DFT results

hexagonal wurtzite Al₀.₈₆Sc₀.₁₄N(0001) slab between the Ta-terminated (111) surfaces of two TaN electrodes shorted together, 8-cation-layer film, minority cations ordered in zigzag chains, rocksalt TaN electrodes strained to the film lattice, monodomain with sharp interfaces, at the contact where P points toward the electrode / r2SCAN+rVV10 (remark: not checked against measurements; an electrode reconstructed) / surface density of contacts between the film's Al and the electrode's Ta: 16.4 per nm² / minimum distance between Al in the film and Ta in the electrode: 2.84 angstrom / average Al(film)–Ta(electrode) contact distance: 3.04 angstrom / surface density of contacts between the film's Sc and the electrode's Ta: 4.9 per nm² / minimum distance between Sc in the film and Ta in the electrode: 2.95 angstrom / average Sc(film)–Ta(electrode) contact distance: 3.26 angstrom